[r2SCAN] cubic ZnBe₃Se₄ [P4̄3m, #215], (110) facet: surface energy = 0.50 J m-2
[r2SCAN] orthorhombic PdPtS₂ [Pmna, #53]: ΔH_f = -0.50 eV/atom